Calculated properties

PBEsol gives Li2SnO3 (lithium metastannate) (space group No. 65) (uniaxial strain ∥ [100]: +2.4%, transverse dimensions constant) (remark: without LO-TO splitting) a highest optical phonon frequency at Γ of 601 1/cm.
HSE06 gives SnSi4 (space group C2/m) (on the lattice of GeSi4) a calculated energy band gap of 0.53 eV.
r²SCAN+SOC predicts that Fe3Si (space group Fm-3m) has an average DOS within approximately ±0.2 eV of the Fermi level of 0.737 states/eV per atom, a highest spin moment of any atom of 2.618 μ_B and a largest magnitude of the atomic orbital moment μL of 0.053 μ_B. As measured, it has an ordered moment of 2.2 μB (D0_3 (AlFe3 type), for Fe, 0 K, C site).
r²SCAN+D3(BJ)-ATM predicts that BiAlMg2O6 (space group No. 146) (remark: doubtful) has a hole effective mass mh* harmonically averaged over directions of 1.933 m_e.
evGW0@r²SCAN gives Al2GaP2As (space group No. 44) a calculated lowest direct bandgap of 2.557 eV.
r2SCAN gives Al2Au4TiSc (space group No. 123) a volume per atom of 17.0 Å³ per atom.
r2SCAN gives NbRb4O4 (space group No. 12) (remark: without LO-TO splitting) a highest optical phonon frequency at Γ of 709 1/cm.
HSE06 predicts that PdRuSi2 (space group No. 123) has an average DOS within approximately ±0.2 eV of the Fermi level of 0.257 states/eV per atom and an avg. Fermi velocity vF of 7.441 10⁵ m/s.
r2SCAN predicts that Mo2YB6 (space group No. 191) has a crystal density of 6.615 g/cc, a mean nearest-neighbour distance of 1.972 angstrom, an a-axis lattice constant of 5.338 angstrom, a unit-cell edge length c of 3.516 angstrom and a ⟨dNN⟩ (Mo site, 12-fold coordination) of 2.489 angstrom.
HSE06 gives SnAlSr (space group No. 187) a lowest zone-centre optic mode frequency (negative when imaginary) of -37.31 1/cm.
N12 predicts that antiperovskite SnSr3O (space group No. 221) (-1.2% (001) biaxial strain) (remark: without LO-TO splitting) has a highest optical phonon frequency at Γ of 275 1/cm.
r²SCAN+D3(BJ)-ATM predicts that GaScLi2Se4 (space group No. 82) has a formation energy per atom of -1.33 eV/atom.
PBEsol predicts that VNO (space group No. 14) (remark: doubtful) has a direction-averaged optical dielectric constant of 19.11, a lattice thermal conductivity at 300 K, averaged over x, y and z of 22.84 W/mK, an average lattice thermal conductivity of the isotopically pure crystal at 300 K of 22.86 W/mK and a n∞ (orientational average) of 4.371.
r2SCAN gives In2Te (space group Cmcm) (-2% biaxial strain in the (100) plane) a volume per atom of 30.0 Å³ per atom.
PBEsol predicts that Zr2NbRuN4 (space group Pmm2) (remark: without LO-TO splitting) has a highest optical phonon frequency at Γ of 706 1/cm.
r2SCAN predicts that Ca3BaO4 (space group No. 194) has a crystal density of 4.211 g/cc, a mean nearest-neighbour distance of 2.512 angstrom, an a-axis lattice constant of 6.939 angstrom, a unit-cell edge length c of 6.082 angstrom, a mean Ba–neighbor distance (6 nearest neighbors) of 2.515 angstrom and a mean Ca–neighbor distance (6 nearest neighbors) of 2.515 angstrom.
HSE06 predicts that defect chalcopyrite manganese gallium sulfide (+3% (001) biaxial strain) (remark: without LO-TO splitting) has a highest optical phonon frequency at Γ of 360 1/cm.
r2SCAN gives ScAu2Sn (space group P4/mmm) an average DOS within approximately ±0.2 eV of the Fermi level of 0.511 states/eV per atom, an avg. Fermi velocity vF of 7.015 10⁵ m/s, an isotropically averaged Drude plasma energy of 6.363 eV, an in-plane Drude plasma frequency of 5.352 eV, an intraband plasma frequency ωp (E ∥ c) of 8.011 eV and a bulk resistivity × MFP, directional mean of 9.757 10⁻¹⁶ Ω m².
LDA predicts that MoMgF6 (space group No. 148) has an average DOS within approximately ±0.2 eV of the Fermi level of 0.870 states/eV per atom, a spin polarization near EF of 100 % and a highest spin moment of any atom of 1.622 μ_B.
HSE06 predicts that Ti4ZnInN2 (space group P-6m2) (-3% uniaxial strain along [1-100], other dimensions held) has a lowest zone-centre optic mode frequency (negative when imaginary) of 82.13 1/cm.
r²SCAN+rVV10+SOC predicts that Sr2PdZn (space group R3m) has an average DOS within approximately ±0.2 eV of the Fermi level of 0.569 states/eV per atom.
LDA predicts that Co2ZrLa (space group No. 123) (remark: doubtful) has an avg. Fermi velocity vF of 2.694 10⁵ m/s.
PBEsol predicts that CuPt2Si (space group C2/m) has a ⟨dNN⟩ (Cu site, 2-fold coordination) of 2.445 angstrom.
HSE06 predicts that Ga3ZnLu (space group No. 107) (same cell size and shape as LaZnGa3) has an average DOS within approximately ±0.2 eV of the Fermi level of 0.236 states/eV per atom.